When the recoil ejection of GeH2 from the surface of dimerized Si0.5Ge0.5(100) (2×1) precovered with one H per dimer atom and loaded with an additional 0.8 HF per nm² (kick along the outward normal to the group GeH2 as a whole, which has 1 Ge-Si and 1 Ge-Ge bonds to the surface and whose Ge lies 1.38 Å below the highest atom, 1.22 nm² cell at 0 K, one trajectory after a recoil of 5.391 eV) is calculated with r2SCAN molecular dynamics, the net spin moment inside the atomic spheres of the GeH2 at 494.8 fs is 0.00 μB.